Task: estimate the DFT (LDA) result for Sn$_2$ZrGeSi$_2$N$_8$ [Pm] (remark: doubtful: the cell and its end members may not have kept one structure).
Answer: excess enthalpy over a mechanical mixture of Pm Sn$_3$GeSi$_2$N$_8$ and Pm Zr$_3$GeSi$_2$N$_8$ -4.857 meV per atom